wurtzite AlP, 180° domain wall, (31-40) wall plane, an IDB* with a kink every 3½ cells, whose step moves those kinks, at +3% biaxial strain across the polar axis / r²SCAN+rVV10 / average length of the bonds formed by Al within a ferroelectric domain 2.406 angstrom / l<sub>av</sub>(Al), domain wall 2.402 angstrom / mean Al bond length at the transition state for domain-wall motion 2.399 angstrom
corundum Al2O3, stress-free, space group R-3c / r²SCAN+rVV10 (remark: not checked against measurements; the corundum cell's phonons weren't tested) / average length of the bonds to aluminum 1.899 angstrom / effective CN of Al atoms 5.8
perovskite SrTiO3 with 1 La for Sr and 1 Al for Ti in 4 formula units, lowest arrangement found, stress-free, space group P2 / r²SCAN+rVV10 (remark: not checked against measurements) / average length of the bonds to aluminum 1.917 angstrom / shortest nearest-neighbour bond length at Al sites 1.908 angstrom / effective CN of Al atoms 6 / largest deviation of Al from its ideal lattice site 0.00 angstrom / largest deviation of O from its ideal lattice site 0.32 angstrom
rutile cell of 16 TiO<sub>2</sub> formula units with 2 Ti replaced with Al and 1 O atom removed, lowest arrangement found, (110) film clamped to the lattice of IrO2, space group Cm / r²SCAN+rVV10 (remark: not checked against measurements; the rutile cell can't hold a distortion that may lower it; for one orientation of the dopants) / average length of the bonds to aluminum 1.923 angstrom / shortest nearest-neighbour bond length at Al sites 1.869 angstrom / effective CN of Al atoms 5.9 / largest deviation of Al from its ideal lattice site 0.08 angstrom / average length of the bonds to titanium 1.930 angstrom / shortest nearest-neighbour bond length at Ti sites 1.751 angstrom
wurtzite Al<sub>0.750</sub>Sc<sub>0.125</sub>B<sub>0.125</sub>N, 180° domain wall, (11-20) wall plane, the armchair inversion boundary, one random arrangement of 240 sites / r²SCAN+rVV10 / average length of the bonds formed by Al within a ferroelectric domain 1.894 angstrom / average length of the bonds formed by Sc within a ferroelectric domain 2.084 angstrom / average length of the bonds formed by B within a ferroelectric domain 1.622 angstrom / l<sub>av</sub>(Al), domain wall 1.889 angstrom / l<sub>av</sub>(Sc), domain wall 2.093 angstrom / l<sub>av</sub>(B), domain wall 1.580 angstrom
rutile cell of 16 TiO<sub>2</sub> formula units with 2 Ti replaced with Al and 1 O atom removed, lowest arrangement found, (001) film clamped to the lattice of RuO2, space group Fmm2 / r²SCAN+rVV10 (remark: not checked against measurements; the rutile cell can't hold a distortion that may lower it) / average length of the bonds to aluminum 1.886 angstrom / shortest nearest-neighbour bond length at Al sites 1.866 angstrom / effective CN of Al atoms 6 / largest deviation of Al from its ideal lattice site 0.06 angstrom / average length of the bonds to titanium 1.925 angstrom / shortest nearest-neighbour bond length at Ti sites 1.751 angstrom
wurtzite Al<sub>0.833</sub>Lu<sub>0.167</sub>N, 180° domain wall, (11-20) wall plane, the armchair inversion boundary, one random arrangement of 240 sites / r²SCAN+rVV10 / average length of the bonds formed by Al within a ferroelectric domain 1.908 angstrom / average length of the bonds formed by Lu within a ferroelectric domain 2.148 angstrom / l<sub>av</sub>(Al), domain wall 1.902 angstrom / l<sub>av</sub>(Lu), domain wall 2.148 angstrom
brookite-phase TiO<sub>2</sub> with 2 aluminum substituted for titanium and 1 oxygen vacancy for every 8 formula units, one quasi-random cell, stress-free, space group P1 / r²SCAN+rVV10 (remark: not checked against measurements; the brookite cell's phonons weren't tested) / average length of the bonds to aluminum 1.866 angstrom / effective CN of Al atoms 5.4 / average length of the bonds to titanium 1.917 angstrom / effective CN of Ti atoms 5.2